Simulation summary

According to PBEsol, Co5Cu in P2/m, #10 (+3% (010) biaxial strain) has a computed bandgap energy of 0.0 eV.

According to TM, Co5Ti6 in Immm has a computed bandgap energy of 0.0 eV.

At the HSE06 level, Fe2Al3Si in Fd-3m shows a computed bandgap energy of 0.0 eV.

According to PBEsol+DMFT, CoCr2SnO6 in R3, #146 (at the lattice parameters of MnCr2SnO6) has a max. long-lived d moment (PM state) of 2.940 μB and a max. instantaneous d moment of 3.070 μB.

According to SevenNet-l3i5 (machine-learned potential), LiNbO3-type ZnGeO3 in R3c (at 3 GPa) has a mean atomic volume of 10 Å3/atom.

At the PET-OMat-S (machine-learned potential) level, FeNiPt2 in P-1 (remark: without LO-TO splitting) shows a highest optical phonon frequency at Γ of 240 1/cm.

According to vdW-DF3-opt2, orthorhombic LaTaO4 (under uniaxial strain of +1.5% in the [100] direction) has a computed smallest direct gap of 3.353 eV.

At the MACE-MPA-0 (machine-learned potential) level, YAuAg in I4mm, #107 shows a shear modulus (VRH average) of 34.59 GPa, a Young's modulus E in the Hill approximation of 91.35 GPa, an elastic tensor component C11 of 110.1 GPa, an elastic tensor component C12 of 66.18 GPa, an elastic tensor component C13 of 63.86 GPa and an elastic tensor component C33 of 167.0 GPa.